Computed values

Compound, Symmetry, Functional, Average volume per atom [Å^3/atom]
Mg2Ir5B2As, "P4/mbm, tetragonal", r²SCAN, 13.1